Simulation summary

When the hydrogen interstitial (H_i) in the vicinity of the Si(001)–SiO₂ interface (structural model 2) (bonded to 2 Si (charge +1) or 1 Si (charge -1), 0.1 Å into Si from interface 2) is calculated with DFT-HSE06 (remark: one site in one model; this method missed its lab check), the isotropic 29Si hyperfine splitting constant of the atom bearing the most spin density, in the 0 charge state is -155.3 MHz.